[r2SCAN meta-GGA] symmetric (101)[010] tilt boundary of a β-Sn bicrystal (remark: not checked against measurements; r2SCAN puts another bulk phase lower): work of separation from the relaxed surface energies of the pristine crystal = 0.79 J/m^2
[r2SCAN meta-GGA] Σ43 (761)[-111] symmetric tilt grain boundary in diamond-cubic Si (remark: not checked against measurements; may depend on the cell's size): work of separation from the relaxed surface energies of the pristine crystal = 2.83 J/m^2
[r2SCAN meta-GGA] Σ33 (554)/[1-10] symmetric tilt boundary of bcc-Nb (remark: not checked against measurements): work of separation from the relaxed surface energies of the pristine crystal = 3.79 J/m^2, ideal work of cleavage of the bulk crystal on the GB planes = 5.05 J/m^2
[r2SCAN meta-GGA] (310) twin boundary in m-HfO2 (remark: not checked against measurements; a lower structure may exist): work of separation from the relaxed surface energies of the pristine crystal = 3.00 J/m^2
[r2SCAN meta-GGA] fcc Al with a Σ19 (532)[-111] symmetric tilt grain boundary (remark: not checked against measurements): work of separation from the relaxed surface energies of the pristine crystal = 1.51 J/m^2, ideal work of cleavage of the bulk crystal on the GB planes = 2.16 J/m^2
[r2SCAN meta-GGA] Σ19(532)[-111] symmetric tilt GB in bcc W (remark: not checked against measurements): work of separation from the relaxed surface energies of the pristine crystal = 5.32 J/m^2, ideal work of cleavage of the bulk crystal on the GB planes = 7.62 J/m^2
[r2SCAN meta-GGA] Σ13 (001) twist grain boundary in fcc Cu (remark: not checked against measurements): work of separation from the relaxed surface energies of the pristine crystal = 2.77 J/m^2, ideal work of cleavage of the bulk crystal on the GB planes = 3.52 J/m^2
[r2SCAN meta-GGA] the (41-53) twin boundary in WC-type WC (remark: not checked against measurements): work of separation from the relaxed surface energies of the pristine crystal = 4.39 J/m^2, ideal work of cleavage of the bulk crystal on the GB planes = 8.44 J/m^2
[r2SCAN meta-GGA] the (201) twin boundary in β-Ga2O3 (remark: not checked against measurements; may depend on the cell's size): work of separation from the relaxed surface energies of the pristine crystal = 2.16 J/m^2
[r2SCAN meta-GGA] the (10-11)[1-210] symmetric tilt grain boundary in hcp Re (remark: not checked against measurements): work of separation from the relaxed surface energies of the pristine crystal = 6.81 J/m^2, ideal work of cleavage of the bulk crystal on the GB planes = 7.16 J/m^2
[r2SCAN meta-GGA] (43-73) twin in hcp Ru (remark: not checked against measurements; a lower structure may exist; may depend on the cell's size): work of separation from the relaxed surface energies of the pristine crystal = 5.11 J/m^2
[r2SCAN meta-GGA] the Σ9 (114)[1-10] symmetric tilt grain boundary in rock-salt MgO (remark: not checked against measurements): work of separation from the relaxed surface energies of the pristine crystal = 2.96 J/m^2, ideal work of cleavage of the bulk crystal on the GB planes = 5.36 J/m^2